DFT results

formula  space group  system  method  remark  result
beta-trisilicon tetranitride  -  vacancy on the silicon sublattice (V<sub>Si</sub>), charge 0, spin 1, about Cs symmetry, nucleus: N with 2 Si at 1.70 to 1.71 Å, with the most spin, mean of 2 alike  DD-PBE0 on HSE06 geometries  -  ¹⁴N isotropic hyperfine coupling constant 11.5 MHz; b(¹⁴N) in A∥ = a + 2b 18.6 MHz; C<sub>Q</sub>(¹⁴N) 5.70 MHz; spin density integrated over the atom's Voronoi cell 0.820 electrons
sinoite (disilicon dinitride oxide)  -  nitrogen-on-oxygen antisite defect paired with hydrogen at an interstitial site (N<sub>O</sub>–H<sub>i</sub>), charge +1, spin 1/2, about Cs symmetry, nucleus: N with 1 H at 1.03 Å and 2 Si at 1.78 Å, part of the defect and with the most spin  PBEsol on HSE06 geometries  -  ¹⁴N isotropic hyperfine coupling constant 9.53 MHz; b(¹⁴N) in A∥ = a + 2b 20.0 MHz; C<sub>Q</sub>(¹⁴N) -0.99 MHz; spin density integrated over the atom's Voronoi cell 0.381 electrons
alpha-gallium mononitride  -  substitutional sodium on the gallium site (Na<sub>Ga</sub>), charge 0, spin 1, about Cs symmetry, nucleus: N with 3 Ga at 1.87 to 1.88 Å and 1 Na at 2.18 Å, 3.64 Å from the atom with the most spin  r2SCAN on HSE06 geometries  in a test radical the isotropic part was over 25% off the all-electron value  ¹⁴N isotropic hyperfine coupling constant 3.47 MHz; b(¹⁴N) in A∥ = a + 2b 2.55 MHz
w-aluminium nitride  -  substitutional carbon on the nitrogen site (C<sub>N</sub>), charge +2, spin 1/2, about Cs symmetry, nucleus: N with 1 C at 1.59 Å and 3 Al at 1.81 to 2.01 Å, 1.59 Å from the atom with the most spin  HSE06  this charge is never the stable one; the ground state is unsure  ¹⁴N isotropic hyperfine coupling constant 1.90 MHz; b(¹⁴N) in A∥ = a + 2b 5.48 MHz; C<sub>Q</sub>(¹⁴N) 4.50 MHz; asymmetry of the EFG tensor 0.37; spin density integrated over the atom's Voronoi cell 0.090 electrons; integrated s spin density inside the atomic PAW sphere 0.002 electrons
cubic boron nitride  F-43m  hydrogen at an interstitial site (H<sub>i</sub>), charge 0, spin 1/2, about C3v symmetry, nucleus: N with 4 B at 1.51 to 1.57 Å, 1.51 Å from the atom with the most spin, mean of 3 alike  r2SCAN on HSE06 geometries  in a test radical the isotropic part was over 25% off the all-electron value  ¹⁴N isotropic hyperfine coupling constant -3.20 MHz; b(¹⁴N) in A∥ = a + 2b 1.48 MHz